formula & symmetry & theory & remark & theoretical E$_g$ [eV] \\
\hline
LiIn$_2$TiCl$_6$ & P-1 & HSE06 & - & 2.50 \\
CsPu$_3$F$_{10}$ & C2/m & r2SCAN+U & - & 1.73 \\
fergusonite HoTaO$_4$ & C2/c & r²SCAN & 4f levels left out & 4.66 \\
Pd$_7$Pt$_5$ & Cm & HSE06 & - & 0.00 \\
UGa$_{2}$Cl$_{6}$ & P2$_{1}$/c & r2SCAN+U & - & 1.75 \\
CoGaAlO$_4$ & P4$_1$22 & HSE06 & - & 4.16 \\
UMg$_{2}$Rb$_{3}$S$_{6}$ & C2/m & HSE06 & - & 2.80 \\
RhRuTe$_4$ & P2$_1$/c & HSE06 & - & 0.00 \\
V$_6$WAl & Pm-3 & r²SCAN & - & 0.00 \\
CsRb$_2$CrCl$_6$ & P2$_1$/c & r2SCAN+U+rVV10 & - & 3.07 \\
KMnPuTe$_3$ & P2$_1$/m & HSE06 & - & 1.84 \\
PaNpO$_6$ & I4/mmm & HSE06 & - & 2.69 \\
NaIBr & C2/m & HSE06 & - & 2.23 \\
FrCoCl3 & P63/mmc & HSE06 & - & 4.35 \\
SrYAgSn & F-43m & HSE06 & - & 0.00 \\
Sc2Te3 & R-3 & HSE06 & - & 0.90 \\
Y$_3$Rh$_2$B$_2$N$_3$ & I4/mmm & r²SCAN & - & 0.00 \\
LaY$_2$Mg$_3$Rh$_2$Pt & Amm2 & r²SCAN & - & 0.00 \\
PrAgOSe & P4/nmm & r²SCAN & 4f levels left out & 1.59 \\
LaMg$_6$Cu$_6$ & Immm & r²SCAN & - & 0.00 \\
C$_{16}$H$_{15}$BrN$_2$S$_2$ & P-1 & HSE06 & - & 3.59 \\
BiCoPdO$_6$ & P-31c & HSE06 & - & 0.72 \\
CrSiF$_6$ & P-1 & HSE06 & - & 4.16 \\
K$_2$MgPuO$_6$ & Fm-3m & HSE06 & - & 2.21 \\
Sc4V2Al3C3 & C2/c & r²SCAN & - & 0.00 \\
Sr$_3$ZrTi$_2$O$_9$ & C2/m & HSE06 & - & 3.56 \\
NiPd$_4$Se$_8$ & R-3m & HSE06 & - & 0.00 \\
BaPtP$_2$O$_7$ & Pnma & HSE06 & - & 2.57 \\
LiLa$_2$Al$_3$ & R-3m & r²SCAN & - & 0.00 \\
BaLaAlO4 & P21/m & HSE06 & - & 5.45 \\
Li$_2$BaGeSe$_2$S$_2$ & C2 & r²SCAN & - & 2.08 \\
N$_2$H$_9$InP$_2$O$_8$ & Fdd2 & HSE06 & - & 5.97 \\